Calculated properties

Task: estimate the r2SCAN+rVV10 result for the reaction Si-H + HF → Si-F + H2 of one molecule with one Si-H bond in amorphous Si36N22C28H54 (SiCN:H, [H] = 39 at.%) (at one 1.49 Å bond picked for a low transition state, with the attacked Si bonded to 1 H, 2 N and 1 C, and the leaving H to 1 Si, at the transition state) (remark: the glass is a bond-switching model; other bonds change too; the highest of 2 saddles).
Answer: distance between the attacked Si and the leaving H 2.64 Å, Si···F separation of the attacked centre and the guest molecule's F 2.40 Å, distance between the attacking molecule's fluorine and the transferring hydrogen 2.10 Å and distance of the transferred hydrogen atom from the leaving hydrogen atom 0.75 Å